At the r2SCAN meta-GGA level, Zr4Co2In3Sn2 (space group P2/m) shows a density of states at the Fermi energy of 0.45 per eV per atom.
According to r2SCAN meta-GGA, Y2Ni3B6 (space group Cmmm) has a density of states at the Fermi energy of 0.32 per eV per atom.
At the r2SCAN meta-GGA level, Ca2Pt3Ga4Ge (space group P-4m2) shows a density of states at the Fermi energy of 0.43 per eV per atom.
According to r2SCAN meta-GGA, Ca2Cu3Zn4Al (space group P-4m2) has a density of states at the Fermi energy of 0.46 per eV per atom.